First-principles data

With r2SCAN-D4/SMD//B3LYP-D4 with 12 explicit outer waters, we obtain for the electrode reaction [WO2Cl2(OH)(H2O)]⁻ + H⁺ + e⁻ ⇄ [WOCl2(OH)2(H2O)]⁻ (aqueous) (remark: the method's mean absolute error on like measurements is 0.30 V) a standard reduction potential vs SHE of -0.45 V.
With PBE0-D3(BJ)/SMD//B3LYP-D4 with 12 explicit outer waters, we obtain for the electrode reaction [WOF4(H2O)]⁻ + H⁺ + e⁻ ⇄ [WF4(OH)(H2O)]⁻ (aqueous) (remark: the method's mean absolute error on like measurements is 0.19 V) a standard reduction potential vs SHE of -0.71 V.
Calculations on the aqueous half-reaction [GeCl2(OH)3]⁻ + 2 H⁺ + 2 e⁻ ⇌ [GeCl2(OH)]⁻ + 2 H2O with ωB97M-V/SMD//B3LYP-D4 with no outer waters (remark: this method missed its lab check; the method's mean absolute error on like measurements is 0.49 V) yield a standard reduction potential vs SHE of -0.02 V.
Calculations on [VOF5]²⁻(aq) + H⁺(aq) + e⁻ ⇌ [VF5(OH)]²⁻(aq) with r2SCAN-D4/SMD//B3LYP-D4 with 12 explicit outer waters (remark: the method's mean absolute error on like measurements is 0.30 V) yield a standard reduction potential vs SHE of 0.30 V.